First-principles data

compound & space group & system & method & remark & result \\
\hline
H-terminated Ge(110) (one H per top Ge atom) with 4.4 H per nm² replaced by Br & - & cell area 1.36 nm² & rev-vdW-DF2//r²SCAN+rVV10 & r2SCAN+rVV10 missed its lab check on level shifts & change in the vacuum level from the unmodified surface, with potentials aligned deep in the slab 0.97 eV \\
HCOOH adsorbed on Si0.5Ge0.5(100), with OH on each dimer's Si and H on its Ge, on alternate sides of the row & - & coverage 0.82 per nm², intact & r²SCAN+rVV10 & not checked against measurements; one random arrangement of the alloy & adsorption energy E$_{ads}$ (negative = exothermic) -0.82 eV \\
a-In–Ga–Zn–O with cation ratio In:Ga:Zn = 2:1:2 & - & O atom (bonded to 2 In and 1 Ga; 3.57 Å from the defect) at interstitial H (charge +1; as a hydroxyl; nearest metals In at 2.5 Å, In at 2.5 Å, In at 2.7 Å, Zn at 3.0 Å and In at 3.3 Å) & HSE06 on r²SCAN geometries & such values missed their lab check; a learned potential made the glass & nuclear quadrupole coupling constant C_Q of ¹⁷O 5.07 MHz \\
V_Si defect in the near-interface region of SiO$_{2}$-on-Si$_{0.75}$Ge$_{0.25}$(110) with Si$_{0.75}$Ge$_{0.25}$ pseudomorphically strained to Si & - & Si$_{0.75}$Ge$_{0.25}$ side of interface 1, depth 8.7 Å, 4 Si first neighbours & r2SCAN & one site in one model; one charge is only metastable; a nearby site is lower; a lower state of another sort isn't counted; not converged with the cell's size; the same calculation in HSE06 missed its lab check & (+2/+1) charge transition level above the VBM of Si$_{0.75}$Ge$_{0.25}$ -0.44 eV; (+1/0) charge transition level above the VBM of Si$_{0.75}$Ge$_{0.25}$ -0.31 eV \\
the reaction cyclo[C(CHCHO)CHCHCHCH]* → cyclo[C(CHCO)CHCHCHCH]* + H* on Rh(100) & - & - & rev-vdW-DF2 & this method missed its lab check & reaction barrier measured from the adsorbed reactant 0.56 eV; TS energy vs. gas-phase reactant -4.34 eV \\
wurtzite AlN & - & W dopant on an Al site, charge +2, spin 1/2, about Cs symmetry, nucleus: Al with 4 N at 1.86 to 1.94 Å, 3.08 Å from the atom with the most spin & r²SCAN on HSE06 geometries & - & ²⁷Al quadrupolar coupling constant 8.29 MHz; ∫(ρ↑ − ρ↓) dV over the atom's Voronoi cell 0.012 electrons \\
the reaction SiH3Cl* → SiH2Cl* + H* on Si-terminated IrSi(011) (axes b < a < c) precovered with 8.9 Cl per nm² & - & 1.57 nm² cell & harmonic transition-state theory on optB88-vdW//rev-vdW-DF2 & the same calculation in rev-vdW-DF2 missed its lab check on clean surfaces' barriers; the saddle has no imaginary mode on a rigid slab; any barrier to entering the layer is left out; DFT didn't follow the whole path & log10 of the reactive sticking coefficient at 300 °C, neglecting site blocking by the layer -6.5 \\
clean (2×2)-reconstructed InN(0001) with indium adatoms & - & reaction N2H4(g) → N2H3* + H* (dissociative adsorption; N2H3 goes to the In rest atom and H to the In adatom) at an adatom and the nearest rest atom (bare In and bare In), surface supercell of 1.30 nm² & RPBE//r²SCAN+rVV10 & r2SCAN+rVV10 missed its lab check on barriers; a structure isn't fully relaxed; its electronic state is in doubt; the surface has already gained unpaired spins & activation barrier from the adsorbed state 1.37 eV \\
reactant-complex minimum on the gas-phase potential energy surface for the protolysis ZrF₄ + (CH₃)₂NNH₂ → Zr(CH₃N(CH₃)NH)F₃ + HF & - & 2S+1 = 1 & ωB97X-D3(BJ) & - & H–F distance (bond formed in the reaction) 2.63 Å; H-F Mayer bond order (bond formed by the reaction) 0.00 \\
alpha-Al$_{2}$O$_{3}$ & - & Nb dopant on an Al site, charge -1, spin 3/2, about C3 symmetry, nucleus: O with 4 Al at 1.85 to 2.00 Å, 3.23 Å from the atom with the most spin, mean of 3 alike & HSE06 & - & isotropic ¹⁷O hyperfine constant A$_{iso}$ -1.28 MHz; axial component of the ¹⁷O hyperfine tensor, (A∥ − A$_{iso}$)/2 -0.48 MHz; ¹⁷O quadrupolar coupling constant C$_{Q}$ 2.27 MHz; EFG asymmetry parameter η 0.48; ∫(ρ↑ − ρ↓) dV over the atom's Voronoi cell 0.013 electrons; p-orbital spin population in the atom's PAW sphere 0.003 electrons \\
transition state for conversion of SiHCl$_{3}$ and HBr into SiBrCl$_{3}$ and H$_{2}$ by homogeneous vapor-phase protonolysis & - & singlet-state reaction & ωB97X-D3(BJ) & - & imaginary frequency magnitude 896 1/cm; r(Si–H) for the extra bond linking the two reactants 1.80 Å; Si–H Mayer BO (additional inter-reactant bond) 0.22; total Hirshfeld charge of the reactant 1 fragment 0.11 e \\
LiF(100) & - & ligand transfer F* + SiCl2(CH3)2 → Cl* + SiFCl(CH3)2, which hands Cl to a top Li atom (originally bonded to 5 F), 1.18 nm² cell & rev-vdW-DF2//r²SCAN+rVV10 & not checked against measurements; the product has a lower form & energy change of reaction, separated reactants to products after desorption 1.39 eV; desorption energy of the volatile product 0.93 eV \\
zircon-type HfO$_{4}$Si & - & H interstitial defect adjacent to a Ti dopant on a Hf site, ground-state configuration in each charge state & HSE06 & not checked against measurements & ΔE$_{f}$ (q = +1, E$_{F}$ = E$_{VBM}$) at a hydrostatic volume change ΔV/V$_{0}$ = -1.5% -96 meV; ΔE$_{f}$ (q = +1, E$_{F}$ = E$_{VBM}$) at a hydrostatic volume change ΔV/V$_{0}$ = +1.5% 86 meV; formation enthalpy change of the defect in charge state +1 with -2% equibiaxial strain in the (001) plane, Fermi energy at the valence-band edge -224 meV; formation enthalpy change of the defect in charge state +1 with +2% equibiaxial strain in the (001) plane, Fermi energy at the valence-band edge 138 meV; change in defect formation energy at -1% strain under uniaxial stress along [100] for charge state +1, most favorable orientation, Fermi level at the VBM -91 meV; change in defect formation energy at +1% strain under uniaxial stress along [100] for charge state +1, most favorable orientation, Fermi level at the VBM -8 meV \\
B_Si at the coincidence interface of tetragonal MoSi$_{2}$(110) with wurtzite AlN(000$\bar{1}$) terminated by N & - & one impurity atom per 0.71 nm², near-coincidence match of 4:9 surface cells, in-plane rotation 0.1°, misfit accommodated by straining AlN -2.8% and -3.1% & RPBE & the same calculation in r2SCAN missed its lab check; an idealized interface, with no sites tried inside the AlN; the fracture surfaces are metastable; the conductor would break within itself first; includes a transfer of charge that parted faces wouldn't have & ΔW$_{sep}$ per solute atom (Rice-Wang), solute on the AlN fracture surface, negative for embrittlement -4.61 eV \\
a-InGaZnO$_{4}$ terminated by OH at an areal density of 6.9 nm⁻² & - & band of the symmetric Si-Cl stretch of Cl bonded to Si (mixed with the Si-Si stretch of Si bonded to three Cl and Si; the highest in wavenumber of 3 such; one mode per cell) at the reacting site after the step O-H* + Si2Cl6 → O-Si(SiCl3)Cl2* + HCl (SiCl3 = trichlorosilyl), simulation cell of 1.2 nm² & rev-vdW-DF2 & such values missed their lab check in r2SCAN+rVV10; one small patch, and a learned potential made the glass; the product may have lower forms & harmonic vibrational wavenumber ν̃ 586 1/cm \\
hexagonal GaN & - & vacancy on the Ga sublattice adjacent to a Sc dopant on a Ga site, ground-state configuration in each charge state & r2SCAN & not checked against measurements & relaxation volume (charge state -2, electron reservoir at the VBM) 7.9 Å^3; V$_{rel}$ (q = -2, E$_{F}$ = CBM) -3.6 Å^3; slope of defect formation energy vs. (001) biaxial tensile strain, charge state -2, Fermi level at VBM -164 meV/%; dE_f/dε for uniaxial stress ∥ [100] (ε > 0 in tension, q = -2, E$_{F}$ = E$_{VBM}$, min. over orientations) -71 meV/%; strain coefficient of the formation energy (tension positive) for uniaxial loading along [100] with free lateral relaxation, most positive over orientations, charge -2, Fermi level at E$_{V}$ -47 meV/% \\
unsupported w-AlN(0001) film (P6_3mc, 7 cation layers) & - & 2×2 slab, 3 OH⁻ on the positive face and 3 H⁺ on the negative face, 1 Sc on the Al sublattice of the middle layers per 33 Å² cell & r²SCAN+rVV10 & not checked against measurements & solution energy (taking up rock-salt ScN and giving off wurtzite AlN) 1.470 eV per Sc \\
excess helium atom in a-WSi$_{2}$ & - & lowest-energy site, averaged over cells & r2SCAN & a most stable site has a host atom moved to another place, and a lower one may have been missed; a learned potential made the glass & helium–host closest-approach distance 2.49 Å; coordination of He 12.7 \\
6-layer WS$_{2}$ stack with AbA CaC AbA BcB AbA BcB stacking & - & site letters run upward through the stack, cations lowercase and anions uppercase & r²SCAN+rVV10 & not checked against measurements & layer 5 contribution to the CBM (layers counted from the bottom) 9 %; layer 6 contribution to the CBM (layers counted from the bottom) 2 % \\
Si(100)-(2×1):H with one H per dimer atom & - & etch step (*Si)2(*SiH)Si• + CH3F(g) → (*Si)2(*SiH)SiF + CH3(g) (the dangling bond taking F from CH3F), in-plane cell area of 1.18 nm² & rev-vdW-DF2//r²SCAN+rVV10 & not checked against measurements & ΔE$_{ads}$ prior to reaction (< 0 when bound) -0.22 eV; ΣE(isolated products) − ΣE(isolated reactants) -0.77 eV; ΔE (separated reactants → adsorbed products) -0.91 eV; desorption energy E$_{des}$ of the volatile product 0.14 eV \\
a-In–Ga–Zn–O with cation ratio In:Ga:Zn = 2:1:3 & - & O atom (bonded to 1 In, 1 Ga and 1 Zn; to 2 In, 1 Ga and 1 Zn without the defect; 3.67 Å from the defect) at an O vacancy (charge +2; the missing O was bonded to 3 In and 1 Zn; nearest metals Zn at 2.1 Å, In at 2.2 Å, In at 2.4 Å, In at 2.6 Å and In at 3.5 Å) & HSE06 on r²SCAN geometries & such values missed their lab check; a learned potential made the glass; includes a lasting rearrangement of the glass & nuclear quadrupole coupling constant C_Q of ¹⁷O 5.26 MHz \\
zincblende AsGa & F$\bar{4}$3m & Mn dopant on a Ga site, charge 0, spin 2, about C3v symmetry, nucleus: Mn with 4 As at 2.50 to 2.52 Å, part of the defect and with the most spin & r²SCAN on HSE06 geometries & - & ∫(ρ↑ − ρ↓) dV over the atom's Voronoi cell 4.435 electrons \\
amorphous ternary oxide containing gallium and zinc in a mole ratio of 1 to 2 & - & Zn atom (bonded to 4 O; 3.52 Å from the defect) at interstitial H (charge -1; as H on metal; nearest metals Ga at 1.5 Å, Ga at 2.6 Å, Zn at 2.9 Å, Zn at 3.0 Å and Ga at 3.1 Å) & HSE06 on r²SCAN geometries & such values missed their lab check; a learned potential made the glass; usually not the lowest form at this charge; includes a lasting rearrangement of the glass & ⁶⁷Zn quadrupolar coupling constant C_Q 24.2 MHz \\
reconstructed clean β-Si$_{3}$N$_{4}$(0001) surface after adsorption of 4.0 Cl/nm² & - & cell area 1.50 nm² & r²SCAN+rVV10 & a rebuilt layer, which a real surface needn't reach; from a provisional projection & initial-state average ICOHP of the back bonds to N left unbroken, for surface Si that gains 1 added Cl neighbours -8.48 eV; mean ICOHP of the intact Si–N back bonds after modification, for surface Si bonded to 1 added Cl -7.96 eV \\